{"compound": "triclinic Cu2W4O13", "space_group": "P1", "method": "DFT-r2SCAN", "volume per atom [Å^3/atom]": 12.9}
{"compound": "Ac3Bi2Ga3O12", "space_group": "Ia-3d", "method": "DFT-r2SCAN", "volume per atom [Å^3/atom]": 15.4}